First-principles data

Crystal, Case, Functional, Remark, Calculated shift in bandgap energy from the undoped to the doped crystal (host-like band edges) [eV]
Zn2SnO4 (P4122) with Ce on 12.5% of the Sn sites (1.5×10²¹ cm⁻³), "periodic array of neutral dopants, at the undoped r2SCAN lattice, no spin-orbit coupling", TASK on r²SCAN geometries, the same calculation in HSE06 missed its lab check; other states lie between the host-like edges, 0.190
Os-doped 2H-WSe2 (P63/mmc) with 4.17% of W sites substituted (6.7×10²⁰ cm⁻³), "no SOC, bulk layered, periodic neutral dopants at the undoped r2SCAN+rVV10 lattice constants, mm2 site", r²SCAN on r²SCAN+rVV10 geometries, not checked against measurements; other states lie between the host-like edges, 0.026
"Se-doped AlAs (F-43m, 6.8×10²⁰ cm⁻³, 3.12% of As sites substituted)", "neutral dopants on a regular lattice, r2SCAN cell of the dopant-free crystal, SOC off", HSE06 on r²SCAN geometries, this method missed its lab check, -0.005
"C-doped AlP (F-43m, 3.8×10²⁰ cm⁻³, 1.56% of P sites substituted)", "neutral dopants on a regular lattice, r2SCAN cell of the dopant-free crystal, SOC off", TASK on r²SCAN geometries, the same calculation in HSE06 missed its lab check, -0.012
"InAlP2:C (P-4m2, [C] = 6.8×10²⁰ cm⁻³, 6.25% of In sites)", "chemically ordered alloy, neutral supercell dopants, host r2SCAN lattice constants, m site symmetry, SOC neglected", TASK on r²SCAN geometries, "not checked against measurements; another form is close in energy, and other methods may prefer it; other states lie between the host-like edges; the band edge that is followed isn't the host's outermost in this method", 0.017
"Sn-doped GaP (F-43m, 7.7×10²⁰ cm⁻³, 3.12% of Ga sites substituted)", "neutral dopants on a regular lattice, r2SCAN cell of the dopant-free crystal, SOC off", TASK on r²SCAN geometries, the same calculation in HSE06 missed its lab check, -0.081
Ru-doped 2H-MoSe2 (P63/mmc) with 4.17% of Mo sites substituted (6.7×10²⁰ cm⁻³), "no SOC, bulk layered, periodic neutral dopants at the undoped r2SCAN+rVV10 lattice constants, mm2 site", LAK on r²SCAN+rVV10 geometries, "not checked against measurements; another form is close in energy, and other methods may prefer it; other states lie between the host-like edges", 0.073
InGaZnO4 (R3m) with H on 1% of the O sites (4.9×10²⁰ cm⁻³), "crystal with Ga and Zn in separate layers, periodic array of neutral dopants, site beside 1 Ga and 3 Zn, at the undoped r2SCAN lattice, no spin-orbit coupling", TASK on r²SCAN geometries, the same calculation in HSE06 missed its lab check, 0.054